Calculated properties

According to vdW-DF2, cubic MgLa4Co intermetallic (F-43m) has a density of states within about 0.4 eV of the Fermi energy of 1.200 states/eV per atom.
At the LDA level, orthorhombic ZnCs2Cl2F3 (Cmmm) shows a density of states within about 0.4 eV of the Fermi energy of 0.344 states/eV per atom.
According to r2SCAN, the point defect Ga_Al (next to 2 Co and 6 Fe) in orthorhombic FeCoAl2 intermetallic (Pmma) (1 in 16) (remark: doubtful: the cells may be in different spin or electronic states, so their differences needn't come from the stated change) has a density of states within about 0.4 eV of the Fermi energy of 0.472 states/eV per atom, a DOS spin polarization near EF of -25.71 %, a total spin moment ms of the cell of 6.788 Bohr magnetons and a maximum local spin moment of 1.890 Bohr magnetons.
At the LDA level, tetragonal CrPdPt2 intermetallic (P4/mmm) shows a density of states within about 0.4 eV of the Fermi energy of 1.091 states/eV per atom, a DOS spin polarization near EF of 58.85 %, a maximum local spin moment of 2.517 Bohr magnetons, a MAE per atom (> 0 for easy axis) of -0.883 meV per atom, a magnetocrystalline anisotropy energy density (positive for an easy axis) of -10.17 MJ/m³ and a M_orb for the most magnetic atomic species of 0.037 Bohr magnetons.
According to r2SCAN, the neutral point defect Vac_H in trigonal nickel hydride Ni2H (P-3m1) (27-atom cell) has a density of states within about 0.4 eV of the Fermi energy of 1.052 states/eV per atom, a DOS spin polarization near EF of -63.87 %, a total spin moment ms of the cell of 7.743 Bohr magnetons and a maximum local spin moment of 0.595 Bohr magnetons.
According to r2SCAN, the point defect O_N in rhombohedral Ba4N2F (R-3m) (1 in 8) has a density of states within about 0.4 eV of the Fermi energy of 0.292 states/eV per atom.
At the PBEsol level, trigonal TaTi3C2As2 (P3m1) shows a density of states within about 0.4 eV of the Fermi energy of 0.456 states/eV per atom.
According to r2SCAN+rVV10, trigonal Rh2NiZn3 intermetallic (P-3m1) has a density of states within about 0.4 eV of the Fermi energy of 0.453 states/eV per atom.
At the HSE06 level, orthorhombic La2Au3Cu intermetallic (Pmm2) shows a density of states within about 0.4 eV of the Fermi energy of 0.567 states/eV per atom.
At the r2SCAN level, tetragonal Mo5Pt4 intermetallic (I4/mmm) shows a density of states within about 0.4 eV of the Fermi energy of 0.790 states/eV per atom.
According to AM05, the neutral point defect Vac_Ni (3-fold site) in monoclinic titanium niobium nickel germanide Ti4NbNi3Ge4 (Pm) (24-atom cell) has a density of states within about 0.4 eV of the Fermi energy of 0.745 states/eV per atom.
At the PBEsol level, GeSiCSn (Cm) shows a density of states within about 0.4 eV of the Fermi energy of 0.073 states/eV per atom.
According to r2SCAN+D3(BJ)-ATM, the neutral point defect Vac_Ti (15-fold site) in orthorhombic titanium indium oxide Ti3InO (Cmcm) (30-atom cell) has a density of states within about 0.4 eV of the Fermi energy of 0.611 states/eV per atom.
According to PBEsol, the point defect Bi_Hf (site 2 of 2) in hexagonal barium hafnium nitride BaHf3N4 (P6_3/mmc) (1 in 18) has a density of states within about 0.4 eV of the Fermi energy of 0.251 states/eV per atom.
According to optB88-vdW, the neutral point defect Mg_Zr (site 5 of 5) in tetragonal Mg3HfZr12 intermetallic (P4/mmm) (32-atom cell) has a density of states within about 0.4 eV of the Fermi energy of 1.144 states/eV per atom.
According to PBEsol, the point defect Hf_V in orthorhombic titanium vanadium carbide Ti5VC3 (Cmmm) (1 in 4) has a density of states within about 0.4 eV of the Fermi energy of 0.656 states/eV per atom.
At the r2SCAN+SOC level, tetragonal CuGa3Os4La2C2 (I4mm) shows a density of states within about 0.4 eV of the Fermi energy of 0.320 states/eV per atom.
According to optPBE-vdW, rhombohedral ScPdCu3Ni intermetallic (R3m) has a density of states within about 0.4 eV of the Fermi energy of 0.485 states/eV per atom and an excess enthalpy over a mechanical mixture of F-43m ScPdNi4 and F-43m ScPdCu4 of -13.88 meV per atom.
At the r2SCAN level, the point defect Pd_Ni (site 1 of 3) in tetragonal Ni3Fe intermetallic (P4/nmm) (4.17% Pd) shows a density of states within about 0.4 eV of the Fermi energy of 0.989 states/eV per atom, a DOS spin polarization near EF of -73.21 %, a total spin moment ms of the cell of 39.37 Bohr magnetons and a maximum local spin moment of 2.913 Bohr magnetons.
At the WC level, hexagonal barium silicide BaSi2 (P6/mmm) shows a density of states within about 0.4 eV of the Fermi energy of 0.533 states/eV per atom.
According to TM, a neutral Te interstitial in Sc7As2Te2 (Imm2) (33-atom cell) (remark: doubtful: the average over energy may be far from the value at the Fermi level itself, and can even change the other way) has a density of states within about 0.4 eV of the Fermi energy of 0.853 states/eV per atom.
At the HSE06 level, a neutral C interstitial in Ti4Rh3 (R-3) (28-atom cell) shows a density of states within about 0.4 eV of the Fermi energy of 0.647 states/eV per atom.
At the HSE03 level, a neutral Sb vacancy (site 1 of 3) in Au5Sb3 (Pmm2) (32-atom cell) shows a density of states within about 0.4 eV of the Fermi energy of 0.344 states/eV per atom.
At the optB88-vdW level, orthorhombic iron boride FeB4 (Pnnm) shows a density of states within about 0.4 eV of the Fermi energy of 0.346 states/eV per atom.
According to BEEF-vdW, tetragonal TaV5Rh2 intermetallic (P-4m2) has a density of states within about 0.4 eV of the Fermi energy of 1.039 states/eV per atom.
At the PBEsol level, the point defect Ag_Rh (site 1 of 5) in tetragonal FeIr3Rh12 intermetallic (P4/mmm) (8.33% Ag) shows a density of states within about 0.4 eV of the Fermi energy of 1.214 states/eV per atom, a DOS spin polarization near EF of -1.70 %, a total spin moment ms of the cell of 3.747 Bohr magnetons and a maximum local spin moment of 3.082 Bohr magnetons.
According to PBEsol, orthorhombic Ag2CuAl4 intermetallic (Imm2) has a density of states within about 0.4 eV of the Fermi energy of 0.330 states/eV per atom.
According to r2SCAN, trigonal CoAg intermetallic (P-3m1) has a density of states within about 0.4 eV of the Fermi energy of 0.681 states/eV per atom, a DOS spin polarization near EF of -63.13 % and a maximum local spin moment of 2.100 Bohr magnetons.
At the r2SCAN level, Y2Ni4Ge3Si (P-4m2) shows a density of states within about 0.4 eV of the Fermi energy of 0.501 states/eV per atom.
According to HSE06, the neutral point defect Vac_Pd (site 4 of 5) in tetragonal WMnPd14 intermetallic (P4/mmm) (32-atom cell) has a density of states within about 0.4 eV of the Fermi energy of 0.588 states/eV per atom, a DOS spin polarization near EF of -8.26 %, a total spin moment ms of the cell of 9.176 Bohr magnetons and a maximum local spin moment of 4.443 Bohr magnetons.
At the vdW-DF2 level, hexagonal MoPt3Ni3 intermetallic (P6_3/m) shows a density of states within about 0.4 eV of the Fermi energy of 0.986 states/eV per atom.
At the HSE06 level, La2Zn3Al6 (P31m) shows a density of states within about 0.4 eV of the Fermi energy of 0.237 states/eV per atom.